DFT results

Compound; Symmetry; System; Method; Remark; Result
orthorhombic CoNi4Pd; Cmmm; +2.25% biaxial strain in the (001) plane, other dimensions held; PET-OMat-S (machine-learned potential); -; "total energy per atom referenced to zero strain 13.77 meV/atom; ⟨σ∥⟩ (tension positive) 8.034 GPa"
monoclinic Cd3STe3Zn; Cm; -; Stillinger-Weber (force field); -; "polycrystalline shear modulus in the Voigt-Reuss-Hill approximation 23.55 GPa; Hill-averaged Young's modulus 61.18 GPa; maximum zone-centre phonon frequency ω_max of the modelled cell 392.3 cm⁻¹; Zn4STe3–Cd4STe3 mixing energy (I-42m endmembers as reference) 6.903 meV/atom; ν_VRH 0.299; longitudinal wave velocity of the polycrystalline aggregate 3.810 km/s"
rhombohedral Al3GaP3Sb; R3m; -; PET-OMat-S (machine-learned potential); -; "elastic tensor component C44 35.07 GPa; ν_VRH 0.263; Vickers hardness predicted by an empirical model 5.841 GPa; longitudinal wave velocity of the polycrystalline aggregate 6.034 km/s; transverse sound velocity vt of the polycrystalline aggregate 3.423 km/s; θD from elastic constants 398.6 K"
trigonal Mg2NiO3; P-3m1; -; BEEF-vdW; -; maximum spin magnetic moment on a single atom 1.549 Bohr magnetons
rhombohedral F3K3O3W; R3; -; CHGNet 0.3.0 (machine-learned potential); -; bulk modulus B0 24 GPa
orthorhombic CNTaW; Pmn21; -; PBEsol; -; ΔEf -0.54 eV/atom
tetragonal BInPtRh2; P4/mmm; -; PBEsol; -; "elastic tensor component C44 48.54 GPa; Drude plasma energy ħω_p averaged over directions 1.584 eV; ab-plane unscreened plasma frequency 1.684 eV; Drude plasma frequency for light polarized along c 1.364 eV; ρ × λ (directional average) 71.73 10⁻¹⁶ Ω m²; resistivity–mean free path product in the basal plane 63.47 10⁻¹⁶ Ω m²"
NaAlS2; I-42d; -; DD-PBE0; -; calculated minimum direct band gap 5.576 eV
tetragonal AlBIn2N4; I-4; +2% uniaxial strain along [110], other dimensions held; r²SCAN; -; "total energy per atom referenced to zero strain 4.682 meV/atom; longitudinal stress in uniaxial tension (+) or compression (−) 7.004 GPa"
YInSTe; R3m; -; r²SCAN; -; calculated minimum direct band gap 2.117 eV
Ba5Te3SSe; Cm; +3.6% shear strain between [001] and [010]; PBEsol; without LO-TO splitting; maximum zone-center phonon frequency (no LO-TO splitting) 176 cm⁻¹
trigonal Al5As6Ga; P3m1; -; optB86b-vdW; -; calculated energy band gap 1.29 eV
monoclinic As4GaIn3; P2/m; -; PBEsol; -; wavenumber of the lowest-lying optical phonon at the Brillouin zone centre (negative if imaginary) 28.62 cm⁻¹
rhombohedral CuNiSrZn; R3m; -; MACE-MPA-0 (machine-learned potential); without LO-TO splitting; maximum zone-center phonon frequency (no LO-TO splitting) 214 cm⁻¹
cubic BaF6Fr2Sr; Fm-3m; -1% biaxial strain in the (111) plane; HSE06; -; calculated energy band gap 7.42 eV
Mg2Ge2As3P; C2; -; r²SCAN; -; "hole effective mass mh* harmonically averaged over directions 0.228 m_e; polycrystalline shear modulus in the Voigt-Reuss-Hill approximation 31.13 GPa; Hill-averaged Young's modulus 80.22 GPa; maximum zone-centre phonon frequency ω_max of the modelled cell 363.3 cm⁻¹; MgGeP2–MgGeAs2 mixing energy (I-42d endmembers as reference) 2.161 meV/atom; ν_VRH 0.288"
tetragonal GeTaV; P4/nmm; -; LDA; -; calculated energy band gap 0.00 eV
rhombohedral AuBaH3; R3m; -; r²SCAN; -; calculated minimum direct band gap 2.861 eV
cubic Al4Lu3Y; Im-3m; -; PET-OMat-S (machine-learned potential); -; ΔEf -0.38 eV/atom
cubic NiTi2W; Fm-3m; +1.5% uniaxial strain along [001]; HSEsol+SOC; -; "density of electronic states g(E) within roughly 0.2 eV on either side of the Fermi level 0.306 states/eV per atom; Fermi-surface average of vF 3.512 10⁵ m/s; total energy per atom referenced to zero strain 2.437 meV/atom; longitudinal stress in uniaxial tension (+) or compression (−) 3.751 GPa"
tetragonal AuTi3; P4/mmm; -; PBEsol; -; wavenumber of the lowest-lying optical phonon at the Brillouin zone centre (negative if imaginary) 104.2 cm⁻¹
Lu5TlWO12; P1; -; PBEsol; without LO-TO splitting; maximum zone-center phonon frequency (no LO-TO splitting) 802 cm⁻¹
trigonal B4P3Sb; P3m1; -; WC; -; volume 13.3 A^3/atom
Ba3TiZr2O9; P-3m1; -; LAK; -; calculated minimum direct band gap 3.431 eV
rhombohedral MoPd4; R-3m; -; r²SCAN; -; calculated energy band gap 0.00 eV
PtSb2; Fm-3m; -; BEEF-vdW; doubtful; Fermi-surface average of vF 7.172 10⁵ m/s
monoclinic Mg2O6SiSn; C2/m; -; r²SCAN; doubtful: the cell and its end members may not have kept one structure; MgSiO3–MgSnO3 mixing energy (Cmcm endmembers as reference) 49.06 meV/atom
rhombohedral B2Ga5InSb8; R3m; -2% uniaxial strain along [11-20]; r²SCAN; -; average strain perpendicular to the loading direction 0.440 %
tetragonal MgRbSb; P4/nmm; -; r²SCAN; -; "ρ_calc 3.749 g/cm^3; average nearest-neighbor distance 3.199 angstrom; a-axis lattice constant 4.892 angstrom; c 8.571 angstrom; average distance from the Rb site to its 13 nearest neighbors 3.966 angstrom"
rhombohedral Al2N5Sc2Y; R3m; -; SOGGA; -; wavenumber of the lowest-lying optical phonon at the Brillouin zone centre (negative if imaginary) 114.0 cm⁻¹
trigonal thallous telluride; P-3m1; -; HSE06; without LO-TO splitting; maximum zone-center phonon frequency (no LO-TO splitting) 78 cm⁻¹
tetragonal AgAl2Zn; P4/mmm; -; SCAN; -; density of electronic states g(E) within roughly 0.2 eV on either side of the Fermi level 0.317 states/eV per atom